formula; space group; method; remark; ΔH_mix relative to TiV5Mo2 (I4/mmm) and TiV5Cr2 (I4/mmm) [meV/atom]
intermetallic TiV5CrMo; No. 71; LDA; doubtful: it includes the strain energy of another functional's geometry; 8.262